| Crystal | Space group | Theory | min. optical phonon freq. at Γ (imag. as negative) [cm-1] |
|---|---|---|---|
| ordered Ta0.5Nb0.5C | P4/mmm, No. 123 | DFT (PBE) | 178.3 |